Computed values

Experimentally, undoped Mg2SiO4 (forsterite, Pnma) has an optical gap of 7.5 eV (single crystal, onset of absorption, possibly excitonic, band gap may be higher, optical transmission). At the PBE0 level, arsenic substituting for magnesium in tetragonal Mg2SiO4 (space group #141) (1 in every 8 substituted) (remark: doubtful) shows a calculated largest energy gap near the Fermi level of 2.406 eV.